hexagonal Zr2ZnAl3 (space group P63/mmc, no. 194) by r²SCAN -> formation energy -0.6 eV atom⁻¹
Cd7S2Se2Te3 (space group C2/m) by PET-OMAD-S (machine-learned potential) -> formation energy -0.4 eV atom⁻¹
triclinic ZrTi3S8 (space group P1, no. 1) by r²SCAN -> formation energy -1.5 eV atom⁻¹
CaZnSi3 (space group I4mm) by r²SCAN -> formation energy -0.1 eV atom⁻¹
monoclinic HgSc2Se2Te2 (space group C2, no. 5) by r²SCAN -> formation energy -1.1 eV atom⁻¹
rhombohedral ScZn3InO6 (space group R3m, no. 160) by r2SCAN+D3(BJ)-ATM -> formation energy -2.1 eV atom⁻¹
trigonal Na2ThAs2 (space group P-3m1, no. 164) by r²SCAN -> formation energy -1.1 eV atom⁻¹
cubic Hf3TiCN3 (space group Pm-3m, no. 221) by HSE06 -> formation energy -1.6 eV atom⁻¹
rhombohedral K2CdGeCl6 (space group R3, no. 146) by PET-OMat-S (machine-learned potential) -> formation energy -1.5 eV atom⁻¹
hexagonal AgAl2B6 (space group P6/mmm, no. 191) by rSCAN -> formation energy 0.2 eV atom⁻¹
tetragonal Ir2GaAl (space group P4/mmm, no. 123) by revTPSS -> formation energy -0.7 eV atom⁻¹
Cs2MgZnAg2Se4 (space group C222) by PET-OMAD-S+D3(BJ) (machine-learned potential) -> formation energy -0.8 eV atom⁻¹
Mg6Ir2Rh (space group P-3m1) by HSE06 -> formation energy -0.4 eV atom⁻¹
orthorhombic MgCd3Se2Te2 (space group Cmm2, no. 35) by r²SCAN -> formation energy -0.8 eV atom⁻¹
tetragonal Al6PAs3Sb2 (space group P-4m2, no. 115) by PET-OMat-S (machine-learned potential) -> formation energy -0.4 eV atom⁻¹
tetragonal PbHg4Se2Te3 (space group I-4m2, no. 119) by PET-MAD-S 1.6 (machine-learned potential) -> formation energy -0.2 eV atom⁻¹
AgGaGeO4 (space group I-4) by RPA@r2SCAN -> formation energy -1.6 eV atom⁻¹
tetragonal PtAu3 (space group P4/mmm, no. 123) by MACE-MPA-0 (machine-learned potential) -> formation energy 0.0 eV atom⁻¹
hexagonal Zr2CTe (space group P63/mmc, no. 194) by r2SCAN+SOC -> formation energy -1.1 eV atom⁻¹
NbC (space group P-6m2) by OFR2 -> formation energy -0.3 eV atom⁻¹ [experiment: NbC (Fm-3m): formation enthalpy = -140.45 kJ/mol (298 K)]
hexagonal NaBC (space group P63/mmc, no. 194) by RPA@r2SCAN -> formation energy -0.1 eV atom⁻¹
trigonal InGa5PAs5 (space group P3m1, no. 156) by PBEsol -> formation energy -0.3 eV atom⁻¹
cubic MgTaZn2 (space group Fm-3m, no. 225) by HSE06 -> formation energy 0.3 eV atom⁻¹
hexagonal CaCu2Zn3 (space group P6/mmm, no. 191) by PBEsol+D3(BJ) (remark: doubtful: it includes the strain energy of another functional's geometry) -> formation energy -0.2 eV atom⁻¹
rhombohedral Ni2SnSb (space group R-3m, no. 166) by LDA -> formation energy 0.0 eV atom⁻¹
orthorhombic VMoP2 (space group Imm2, no. 44) by PET-MAD-S 1.6 (machine-learned potential) -> formation energy -0.8 eV atom⁻¹
Al7PAs6 (space group R3m) by PBEsol -> formation energy -0.5 eV atom⁻¹
trigonal Cd6S3SeTe2 (space group P3m1, no. 156) by PBEsol -> formation energy -0.5 eV atom⁻¹
monoclinic AgAuSe2 (space group C2/m, no. 12) by vdW-DF3-opt1 -> formation energy -0.1 eV atom⁻¹
Zr2PtS2Se4 (space group P3m1) by LDA (remark: doubtful: it includes the strain energy of another functional's geometry) -> formation energy -1.1 eV atom⁻¹
rhombohedral Mg2Zn3Se5 (space group R3m, no. 160) by PBEsol -> formation energy -0.9 eV atom⁻¹
Na2YGaS4 (space group I-4) by r²SCAN -> formation energy -1.5 eV atom⁻¹